First-principles data

* Cu6AgGa6 (space group Immm): DFT-r2SCAN mean Bader basin volume V_Bader of Cu 12.7 Å³, mean Bader basin volume V_Bader of Ag 18.1 Å³, mean Bader basin volume V_Bader of Ga 14.7 Å³
* CuTaVS4 (space group Imma, no. 74): DFT-r2SCAN mean Bader basin volume V_Bader of Cu 13.3 Å³, mean Bader basin volume V_Bader of Ta 12.3 Å³, mean Bader basin volume V_Bader of V 10.1 Å³, mean Bader basin volume V_Bader of S 22.4 Å³
* Sc2VInN (space group P4/mmm, no. 123): DFT-r2SCAN mean Bader basin volume V_Bader of Sc 11.1 Å³, mean Bader basin volume V_Bader of V 14.2 Å³, mean Bader basin volume V_Bader of In 32.2 Å³, mean Bader basin volume V_Bader of N 13.3 Å³
* In3SnTe4 (space group I4/mmm, no. 139): r2SCAN+rVV10 mean Bader basin volume V_Bader of In 23.3 Å³, mean Bader basin volume V_Bader of Sn 24.9 Å³, mean Bader basin volume V_Bader of Te 36.7 Å³
* SrZnP14 (space group Pnma, no. 62): DFT-r2SCAN mean Bader basin volume V_Bader of Sr 19.9 Å³, mean Bader basin volume V_Bader of Zn 15.2 Å³, mean Bader basin volume V_Bader of P 21.3 Å³
* Ag2NiPdO4 (space group P2/m, no. 10): r2SCAN+U mean Bader basin volume V_Bader of Ag 18.5 Å³, mean Bader basin volume V_Bader of Ni 8.7 Å³, mean Bader basin volume V_Bader of Pd 11.0 Å³, mean Bader basin volume V_Bader of O 10.8 Å³
* SrCa6La (space group C2/m, no. 12): DFT-r2SCAN mean Bader basin volume V_Bader of Sr 34.2 Å³, mean Bader basin volume V_Bader of Ca 37.1 Å³, mean Bader basin volume V_Bader of La 100.0 Å³
* La4SbPTe2 (space group P2/m, no. 10): r2SCAN+rVV10 mean Bader basin volume V_Bader of La 24.1 Å³, mean Bader basin volume V_Bader of Sb 42.2 Å³, mean Bader basin volume V_Bader of P 34.8 Å³, mean Bader basin volume V_Bader of Te 43.2 Å³
* BaTb2O4 (space group Pnma, no. 62): DFT-r2SCAN mean Bader basin volume V_Bader of Ba 22.4 Å³, mean Bader basin volume V_Bader of Tb 14.1 Å³, mean Bader basin volume V_Bader of O 15.0 Å³
* YbAl2 (space group Fd-3m, no. 227): DFT-r2SCAN mean Bader basin volume V_Bader of Yb 17.3 Å³, mean Bader basin volume V_Bader of Al 21.3 Å³
* Y3W2N6 (space group I4/mmm): DFT-r2SCAN mean Bader basin volume V_Bader of Y 13.3 Å³, mean Bader basin volume V_Bader of W 11.8 Å³, mean Bader basin volume V_Bader of N 13.5 Å³
* V12AlAs3 (space group Pmmm): DFT-r2SCAN mean Bader basin volume V_Bader of V 11.8 Å³, mean Bader basin volume V_Bader of Al 13.7 Å³, mean Bader basin volume V_Bader of As 18.6 Å³
* Cs2TlBi (space group P2_1/m, no. 11): r2SCAN+rVV10 mean Bader basin volume V_Bader of Cs 46.0 Å³, mean Bader basin volume V_Bader of Tl 46.9 Å³, mean Bader basin volume V_Bader of Bi 59.2 Å³
* K2CaI4 (space group Pbam, no. 55): r2SCAN+rVV10 mean Bader basin volume V_Bader of K 22.5 Å³, mean Bader basin volume V_Bader of Ca 14.9 Å³, mean Bader basin volume V_Bader of I 55.3 Å³
* Y5Ir2O12 (space group C2/m, no. 12): DFT-r2SCAN mean Bader basin volume V_Bader of Y 12.6 Å³, mean Bader basin volume V_Bader of Ir 11.5 Å³, mean Bader basin volume V_Bader of O 13.8 Å³
* Sc2HgTl (space group Fm-3m): DFT-r2SCAN mean Bader basin volume V_Bader of Sc 13.0 Å³, mean Bader basin volume V_Bader of Hg 30.7 Å³, mean Bader basin volume V_Bader of Tl 32.0 Å³
* YSc4Ru5 (space group P4/mmm, no. 123): DFT-r2SCAN mean Bader basin volume V_Bader of Y 13.9 Å³, mean Bader basin volume V_Bader of Sc 10.1 Å³, mean Bader basin volume V_Bader of Ru 23.0 Å³
* HfTa4Mo (space group C2/m): DFT-r2SCAN mean Bader basin volume V_Bader of Hf 15.6 Å³, mean Bader basin volume V_Bader of Ta 18.8 Å³, mean Bader basin volume V_Bader of Mo 18.7 Å³
* BaCoRhO6 (space group P1, no. 1): r2SCAN+U mean Bader basin volume V_Bader of Ba 25.7 Å³, mean Bader basin volume V_Bader of Co 6.6 Å³, mean Bader basin volume V_Bader of Rh 10.0 Å³, mean Bader basin volume V_Bader of O 14.0 Å³
* SrCaAgTe3 (space group Cmcm, no. 63): r2SCAN+rVV10 mean Bader basin volume V_Bader of Ag 22.7 Å³, mean Bader basin volume V_Bader of Sr 20.6 Å³, mean Bader basin volume V_Bader of Ca 14.4 Å³, mean Bader basin volume V_Bader of Te 42.6 Å³
* Ba3Mg7Ag4 (space group C2/m, no. 12): DFT-r2SCAN mean Bader basin volume V_Bader of Ba 30.0 Å³, mean Bader basin volume V_Bader of Mg 15.6 Å³, mean Bader basin volume V_Bader of Ag 46.3 Å³
* Ti2Fe3Zn (space group P6_3/mmc, no. 194): DFT-r2SCAN mean Bader basin volume V_Bader of Ti 11.2 Å³, mean Bader basin volume V_Bader of Fe 14.6 Å³, mean Bader basin volume V_Bader of Zn 14.3 Å³
* Th6C3N2H (space group C2/m): DFT-r2SCAN mean Bader basin volume V_Bader of Th 21.8 Å³, mean Bader basin volume V_Bader of C 16.7 Å³, mean Bader basin volume V_Bader of N 14.6 Å³, mean Bader basin volume V_Bader of H 9.1 Å³
* VFe4Ga (space group C2/m): DFT-r2SCAN mean Bader basin volume V_Bader of V 10.4 Å³, mean Bader basin volume V_Bader of Fe 12.4 Å³, mean Bader basin volume V_Bader of Ga 13.7 Å³
* Ce2Ta2O7Cl2 (space group C2/m, no. 12): r2SCAN+U mean Bader basin volume V_Bader of Ce 17.0 Å³, mean Bader basin volume V_Bader of Ta 9.4 Å³, mean Bader basin volume V_Bader of O 13.0 Å³, mean Bader basin volume V_Bader of Cl 25.1 Å³
* Pb3Sn4S8 (space group C2/m): r2SCAN+rVV10 mean Bader basin volume V_Bader of Pb 24.4 Å³, mean Bader basin volume V_Bader of Sn 21.2 Å³, mean Bader basin volume V_Bader of S 28.7 Å³
* Hg5At2 (space group C2/m, no. 12): r2SCAN+rVV10 mean Bader basin volume V_Bader of Hg 28.4 Å³, mean Bader basin volume V_Bader of At 41.3 Å³
* CuZn(SeO3)2 (space group P21/c): r2SCAN+U mean Bader basin volume V_Bader of Cu 9.6 Å³, mean Bader basin volume V_Bader of Zn 9.5 Å³, mean Bader basin volume V_Bader of Se 12.3 Å³, mean Bader basin volume V_Bader of O 12.1 Å³
* SrCa4Se5 (space group C2/m, no. 12): r2SCAN+rVV10 mean Bader basin volume V_Bader of Sr 18.6 Å³, mean Bader basin volume V_Bader of Ca 13.9 Å³, mean Bader basin volume V_Bader of Se 38.5 Å³
* Hf6ZnAl (space group P4/mmm): DFT-r2SCAN mean Bader basin volume V_Bader of Hf 19.6 Å³, mean Bader basin volume V_Bader of Zn 20.8 Å³, mean Bader basin volume V_Bader of Al 21.2 Å³
* LiMgIrCl6 (space group P-31c): DFT-r2SCAN mean Bader basin volume V_Bader of Li 4.1 Å³, mean Bader basin volume V_Bader of Mg 5.4 Å³, mean Bader basin volume V_Bader of Ir 14.9 Å³, mean Bader basin volume V_Bader of Cl 27.6 Å³
* farringtonite (Mg3(PO4)2): DFT-r2SCAN mean Bader basin volume V_Bader of Mg 5.0 Å³, mean Bader basin volume V_Bader of P 2.7 Å³, mean Bader basin volume V_Bader of O 16.9 Å³